First-principles data

zinc-blende GaAs, (110) slab, 16.0 Å slab by SCAN -> conduction band minimum below the vacuum level 4.0 eV; vs experiment: electron affinity = 4.07 eV (single crystal, (110) face, photoelectric threshold minus gap)
orthorhombic Ga₃AsP₂ (space group Cmc2₁, no. 36), (100) slab, 17.5 Å slab by PET-OMat-S (machine-learned potential) -> E_surf 0.6 J m-2